PdNiSi2 (space group Pmn21), -1% biaxial strain in the (100) plane
functional: PBE
longest Ni–X distance (X = first-shell neighbor): 2.810 Å
out-of-plane strain normal to (100): 1.319 %

MnP-type NiSi (space group Pnma), +1.2% biaxial strain in the (001) plane
functional: PBEsol
longest Ni–X distance (X = first-shell neighbor): 2.663 Å
out-of-plane strain normal to (001): -1.247 %

orthorhombic NiGe, under biaxial strain of -3.6% in the (001) plane
functional: PBEsol
longest Ni–X distance (X = first-shell neighbor): 2.880 Å
out-of-plane strain normal to (001): 4.878 %

ordered PtNiGe₀.₅Si₁.₅ (space group Pm), under biaxial strain of +0.8% in the (100) plane
functional: PBE
longest Ni–X distance (X = first-shell neighbor): 3.029 Å
out-of-plane strain normal to (100): -0.718 %

PdNi₅Sn₂ (space group Pmm2)
functional: PBE
longest Ni–X distance (X = first-shell neighbor): 2.895 Å

RuNiGe₂ (space group Pmn2₁), under biaxial strain of -1% in the (010) plane
functional: r2SCAN
longest Ni–X distance (X = first-shell neighbor): 2.570 Å
out-of-plane strain normal to (010): 0.883 %

CoNi₂Si₆ (space group Immm), under biaxial strain of -2.4% in the (001) plane
functional: LDA
longest Ni–X distance (X = first-shell neighbor): 2.313 Å
out-of-plane strain normal to (001): 1.893 %

ZnFeNiO4 (space group Imma), -1% biaxial strain in the (100) plane
functional: PBE
longest Ni–X distance (X = first-shell neighbor): 2.076 Å
out-of-plane strain normal to (100): 0.947 %